Calculations on γ-tungstic oxide with r2SCAN+U yield a K0 of 41 GPa. Experiment gives WO3 (P21/c) a bulk modulus of 27 GPa.
With r2SCAN+U, we obtain for PdMoO4 (space group Cmmm) an atomic volume of 11 Å³/atom.
With r2SCAN, we obtain for Ti7N8 (space group Fm-3m) an elastic shear modulus of 200 GPa and an elastic modulus (E) of 480 GPa.
With r2SCAN, we obtain for cubic scandium trihydride a total magnetic moment per atom of 0.0 μ_B/atom.
With r2SCAN0, we obtain for Rb2HfO3 (space group P21) a calculated minimum vertical gap between the valence and conduction bands of 5.53 eV, a mass density of 5.11 g/cc and an energy above the convex hull of competing phases of 79 meV/atom.
With Boltzmann equation in the hybrid HSE06+D3, we obtain for GaSiS (space group R-3m) (temperature: 300) an average κL at room temperature (HSE06, BTE) of 25.61 W/mK, a phonon thermal conductivity κph in the direction where it is lowest, from the Boltzmann equation with HSE06 at room temperature of 3.86 W/mK, a HSE06 Boltzmann-transport lattice thermal conductivity anisotropy (highest/lowest direction) at room temperature of 9.45, a mean frequency-normalised phonon linewidth at room temperature from HSE06 Boltzmann transport of 0.40 % and a wave-like tunneling fraction of κL at room temperature from the Boltzmann transport equation with HSE06 of 0.00 %.
Calculations on ZnThN2 (space group R-3m) (temperature: 300) with r2SCAN yield a four-phonon (4ph) share of scattering among the phonons responsible for heat transport at room temperature from the Peierls–Boltzmann equation in r2SCAN of 8.1 % and a phonon mean free path at 50% cumulative lattice thermal conductivity at room temperature (BTE, r2SCAN) of 152.5 nm.
With ensemble Monte Carlo (on r2SCAN's valleys corrected by HSE06), we obtain for ZnSiSe3 (space group Cm) (bands: hse06, direction: fastest, kelvin: 300, field: 100, length: 50) (remark: with couplings borrowed from higher states) a drift velocity of electrons in an electric field of 100 kV/cm of 1.39 10⁷ cm/s, a mean electron energy ⟨E⟩ (F = 100 kV/cm) of 0.107 eV, a transient electron drift velocity averaged over the initial 50 nm at 100 kV/cm of 1.36 10⁷ cm/s and an electron mobility parallel to the electric field (Monte Carlo) of 240 cm2/V·s.
Calculations on the (10-10) facet of GeSiB38As38 (space group P3) with r2SCAN yield a surface energy per unit area of 1.8 J m⁻².
With PBEsol, we obtain for Hf3ZrC4 (space group Pm-3m) a square-wire resistivity ρ (w = 8 nm, T = 300 K, SOC included) of 46.2 μΩ·cm.
With HSE06, we obtain for Rb8Ge4Sb4O3S13I4 (space group P1) a calculated minimum vertical gap between the valence and conduction bands of 2.88 eV.
With r2SCAN, we obtain for the (02-21) facet of LaNdAl2O6 (space group R32) a surface energy per unit area of 1.6 J m⁻².